DFT results

| crystal | space group | system | theory | remark | result |
|---|---|---|---|---|---|
| tetragonal Sc2MoSi2 | P4/mbm, no. 127 | - | DFT-PBEsol | - | electronic density of states near the Fermi level (within about 0.4 eV) 0.610 states/eV per atom |
| Sr2Ir3PtGa4 | P-4m2 | - | TM | - | electronic density of states near the Fermi level (within about 0.4 eV) 0.376 states/eV per atom |
| Mg4ZnIn5 | P-1 | neutral Mg interstitial, 30-atom cell | DFT-r2SCAN | doubtful: a label or description may not fit the structure that was computed | maximum atomic displacement in the host lattice 3.014 Å |
| chalcopyrite copper aluminum selenide | - | Pd atom occupying a Cu lattice site, 1 in 16 | DFT-PBEsol | - | substitution energy 0.92 eV |